BLYP+D3(BJ) run on alpha-AgGaO2 (R-3m), -3% uniaxial strain along [1-100] finished: strain energy per atom = 7.095 meV per atom, applied uniaxial stress (σ > 0 for tension) = -5.933 GPa
rigid-ion Morse (force field) run on cassiterite (stannic oxide), ε_biax = +3.6% in the (110) plane finished: strain energy per atom = 44.75 meV per atom, average in-plane normal stress (+ tensile, − compressive) = 15.43 GPa
PET-OMAD-S+D3(BJ) (machine-learned potential) run on B1 sodium bromide, -1% strain applied along the [110] axis finished: strain energy per atom = 0.234 meV per atom, applied uniaxial stress (σ > 0 for tension) = -0.307 GPa
PBEsol run on InAl2P2As (I-4m2), -3% biaxial strain in the (110) plane finished: strain energy per atom = 14.70 meV per atom, average in-plane normal stress (+ tensile, − compressive) = -3.520 GPa
PBEsol run on HgSc4As4Se (R3m), under uniaxial strain of +3% in the [11-20] direction, other dimensions fixed finished: strain energy per atom = 5.300 meV per atom, applied uniaxial stress (σ > 0 for tension) = 2.015 GPa
r2SCAN run on KAgC2 (P4/mmm), ε_biax = -0.75% in the (110) plane finished: strain energy per atom = 1.454 meV per atom, average in-plane normal stress (+ tensile, − compressive) = -1.326 GPa
CHGNet 0.3.0 (machine-learned potential) run on B2 rhodium aluminide, ε_biax = -1% in the (110) plane finished: strain energy per atom = 1.855 meV per atom, average in-plane normal stress (+ tensile, − compressive) = -2.238 GPa
r2SCAN run on Ba3Sc2Cu2O5S2 (I4/mmm), -2.25% strain applied along the [001] axis finished: strain energy per atom = 2.032 meV per atom, applied uniaxial stress (σ > 0 for tension) = -1.731 GPa
SCAN+rVV10 run on KPtO6I (P312), ε_biax = +1.5% in the (11-20) plane finished: strain energy per atom = 1.555 meV per atom, average in-plane normal stress (+ tensile, − compressive) = 1.490 GPa
r2SCAN+D4 run on NaCuC2 (P4/mmm), -0.5% strain applied along the [100] axis finished: strain energy per atom = 0.056 meV per atom, applied uniaxial stress (σ > 0 for tension) = -0.215 GPa
PET-OMat-S+D3(BJ) (machine-learned potential) run on Sc2GaAlN4 (P4/mmm), +2.4% biaxial strain in the (001) plane, other dimensions held finished: strain energy per atom = 17.60 meV per atom, average in-plane normal stress (+ tensile, − compressive) = 10.68 GPa
MACE-MPA-0 (machine-learned potential) run on ZrFe4Au (F-43m), ε_biax = -1% in the (001) plane finished: strain energy per atom = 2.449 meV per atom, average in-plane normal stress (+ tensile, − compressive) = -2.799 GPa